Calculated properties

At the MACE-MPA-0 (machine-learned potential) level, a neutral vacant Sc site (next to 3 As, 1 Sb and 2 Te) in Sc6Sb2As3Te [C2/m, no. 12] (36-atom simulation cell, with respect to the elemental phases) shows a formation energy of 2.80 eV.

At the r²SCAN level, a Li dopant on an Al site in Pd2Al [Pnma, no. 62] (1 in every 8 substituted) (remark: doubtful: it includes the strain energy of another functional's geometry) shows a substitution energy of 1.25 eV.

At the r²SCAN level, the neutral B interstitial in Pt5Cu6 [P1, no. 1] (33-atom host supercell) shows a largest shift of a host atom of 0.156 Å.

At the r2SCAN+SOC level, a neutral vacant Ga site (site 2 of 3) in Ba2Pt3PdGa4 [C222, no. 21] (30-atom simulation cell, with respect to the elemental phases) (remark: doubtful: it includes the strain energy of another functional's geometry) shows a formation energy of 1.53 eV.

According to LDA, an atomically thin sheet of TiMoSe4 [Cm, no. 8] (2-layer-thick film) has a cleavage energy of 0.32 J/m².

According to HSE, a neutral Ba vacancy in Ba2Pd3AgIn4 [C222] (30-atom cell) has a density of states within about 0.4 eV of the Fermi level of 0.461 states/eV per atom.

According to vdW-DF-C09, an Al dopant on a Ga site in Zr5Co2Ga [I4/mcm, no. 140] (1 in every 4 substituted) has a density of states within about 0.4 eV of the Fermi level of 1.182 states/eV per atom.

At the HISS level, IrAu8 [I4/mmm, no. 139] shows a density of states within about 0.4 eV of the Fermi level of 0.372 states/eV per atom.